Calculated properties

| Crystal | Space group | Functional | Plasma energy [eV] | Root mean square (RMS) electron velocity on the Fermi surface [×10⁵ m/s] | ρ·λ [×10⁻¹⁶ Ω m²] | Plasma frequency along the direction where it is lowest [eV] | Largest intraband plasma frequency [eV] | ρ$_{0λ}$ along the best axis [×10⁻¹⁶ Ω m²] |
|---|---|---|---|---|---|---|---|---|
| NbV4W5 | P4/mmm | r2SCAN | 6.90 | 5.79 | 6.90 | 5.79 | 7.40 | 5.94 |
| Ti$_3$TaC$_4$ | Cmmm | r2SCAN | 5.29 | 7.09 | 12.6 | 5.28 | 5.30 | 12.6 |
| Ba2GeSbSe5 | Cmc21 | r2SCAN+rVV10 | 2.17 | 8.79 | 107 | 0.13 | 3.75 | 36.2 |
| V$_{12}$Si$_3$As | Pmmm | r2SCAN | 2.88 | 1.87 | 12.3 | 2.84 | 2.91 | 11.9 |
| YMg$_9$Au$_3$ | C2/m | r2SCAN | 4.60 | 5.86 | 14.9 | 4.40 | 4.87 | 13.7 |
| Y$_2$ZnIn$_3$ | Pmm2 | r2SCAN | 4.13 | 5.86 | 17.7 | 3.70 | 4.75 | 13.9 |
| Ta$_3$Nb$_6$Pt | P2$_1$/m | r2SCAN | 3.61 | 3.19 | 13.4 | 3.10 | 4.15 | 10.9 |
| Sr3Pd2Al2 | Pbcm | r2SCAN | 2.01 | 2.61 | 35.3 | 1.30 | 2.57 | 25.2 |
| Yb5Pb3 | P63/mcm | r2SCAN | 1.19 | 0.89 | 42.0 | 1.01 | 1.50 | 30.8 |
| La4InTe2Se | P2/m | r2SCAN+rVV10 | 2.70 | 4.11 | 29.9 | 2.50 | 3.08 | 25.6 |
| Pd$_2$CuAu$_3$ | Cmmm | r2SCAN | 6.05 | 7.50 | 11.0 | 5.48 | 6.41 | 10.0 |
| CaLaTe$_2$ | P6$_3$/mmc | r2SCAN+rVV10 | 0.67 | 2.25 | 257 | 0.66 | 0.68 | 232 |
| Ca3Zn2In9 | Immm | r2SCAN | 4.48 | 7.54 | 19.5 | 4.26 | 4.73 | 17.7 |
| Sr3Cu2O7 | I4/mmm | r2SCAN | 3.49 | 3.85 | 19.5 | 0.94 | 4.22 | 13.6 |
| Ni$_{14}$RuGa | Amm2 | r2SCAN | 3.86 | 2.34 | 9.85 | 3.37 | 4.38 | 8.40 |
| CrMn$_2$Ru | P4/mmm | r2SCAN | 3.83 | 4.98 | 18.0 | 3.63 | 4.20 | 16.1 |
| Pt$_2$PTe$_2$ | P6$_3$/mmc | r2SCAN+rVV10 | 4.22 | 5.43 | 15.8 | 4.12 | 4.40 | 15.2 |
| Sm2CuAs3O | Pnma | r2SCAN | 2.99 | 8.06 | 47.8 | 0.21 | 4.43 | 23.7 |
| V$_2$CrMn$_3$ | P4/mmm | r2SCAN | 4.58 | 5.85 | 14.5 | 4.56 | 4.62 | 14.0 |
| Pd$_4$Pt$_3$Ga | C2/m | r2SCAN | 4.76 | 3.38 | 8.21 | 3.82 | 5.64 | 5.92 |
| Zr$_2$Al | Cmcm | r2SCAN | 3.37 | 3.34 | 15.3 | 2.80 | 3.89 | 12.2 |
| BaPt3Al5 | Cmcm | r2SCAN | 4.27 | 6.16 | 18.2 | 2.23 | 5.80 | 10.6 |
| Ba3YbTa2O9 | P-3m1 | r2SCAN | 0.55 | 1.18 | 296 | 0.55 | 0.57 | 286 |
| Hf4IrCu3 | Pmmm | r2SCAN | 3.39 | 2.89 | 13.8 | 2.12 | 4.34 | 8.59 |